Simulation summary

According to r²SCAN, the (01-15) ordered YTe<sub>0.5</sub>S<sub>0.5</sub> surface in #160 has a surface energy of 0.77 J m⁻².

At the r²SCAN level, Mn4CoNi3Ge4 in Pm shows a bulk modulus of 117 GPa.

According to r²SCAN, the (010) Ca<sub>2</sub>HfO<sub>4</sub> surface in #55 has a surface energy of 1.32 J m⁻².

According to r²SCAN, Cd<sub>3</sub>BeS<sub>4</sub> in #121 has a cell volume per atom of 22.1 Å^3/atom.

According to DD-r2SCANH with spin-orbit coupling, ordered AgBSe<sub>1.5</sub>S<sub>0.5</sub> in #5 has a calculated VBM–CBM gap of 2.80 eV.

According to r2SCAN+U, Co<sub>2</sub>(TeO<sub>3</sub>)F<sub>2</sub> in #62 has a magnetic moment per atom of 0.00 Bohr magnetons per atom.

At the r²SCAN level, Ca6VO8 in Fm-3m shows a G of 76.8 GPa and an elastic modulus of 189 GPa.

At the r²SCAN level, MgAl4O7 in C2/c shows a magnetic moment per atom of 0.00 Bohr magnetons per atom.